monoclinic O2Zr, O-site C (CO), charge -1, spin 1/2, on the O site with 4 Zr at a mean 2.21 Å, about C1 symmetry, nucleus: Zr with 6 O at 2.05 to 2.31 Å and 1 C at 2.28 Å, 2.28 Å from the atom with the most spin by HSE06 (remark: this charge is never the stable one) => quadrupolar coupling constant of ⁹¹Zr -21.8 MHz, EFG asymmetry parameter η 0.29, Voronoi atomic spin population ρ 0.093 electrons, s-orbital spin population in the atom's PAW sphere 0.018 electrons, p-projected spin magnetization within the atom's PAW sphere 0.010 electrons, d-orbital spin population in the atom's PAW sphere 0.056 electrons